MnCuMg14O16 (No. 123) was studied in r2SCAN, where its density of states within about 0.4 eV of the Fermi level equals 0.067 states/eV per atom, its spin polarisation near the Fermi level equals 1.76 % and its largest spin moment on one atom equals 3.864 μB.